TiGe$_{2}$(111)/c-BN(110) stack, coincidence cell 3 by r²SCAN+rVV10 → shortest distance across 3.07 Å, interface dipole 0.0413 eV
CaTe(100) on a BAsO$_{4}$(100) substrate by r²SCAN+rVV10 with HSE06 band edges → valence offset (film less substrate) 6.63 eV, conduction offset (film less substrate) 1.91 eV
rhombohedral Al$_{2}$O$_{3}$(01-12) on a TeO$_{2}$(100) substrate by r²SCAN+rVV10 with HSE06 band edges → valence offset (film less substrate) -1.09 eV, conduction offset (film less substrate) 2.98 eV
Lu$_{2}$Si$_{2}$O$_{7}$(110) on a BaO(100) substrate by r²SCAN+rVV10 with HSE06 band edges → valence offset (film less substrate) -1.11 eV, conduction offset (film less substrate) 2.39 eV